Calculated properties

gas-phase reaction Ir(OH)3F3 + H2O → Ir(OH)4F2 + HF by CCSD(T)//ωB97X-D3(BJ) (remark: the same calculation in ωB97M-V missed its lab check on transition metals' reaction enthalpies; strong spin-orbit coupling is left out) => reaction enthalpy ΔH_r (298 K) -5.7 kJ/mol
monoclinic HfO2 [P21/c], Al on Hf's site next to La on Hf's site, charge -1, spin 1/2, about C1 symmetry, nucleus: O with 1 Al at 1.87 Å, 1 O at 2.11 Å, 1 Hf at 2.13 Å and 1 La at 2.47 Å, with the most spin by PBEsol on HSE06 geometries (remark: this charge is never the stable one) => isotropic part of the ¹⁷O hyperfine tensor -47.2 MHz, anisotropic ¹⁷O hyperfine coupling constant b (A∥ = a + 2b) -68.5 MHz, C_Q(¹⁷O) -6.20 MHz, local spin population from Voronoi analysis 0.437 electrons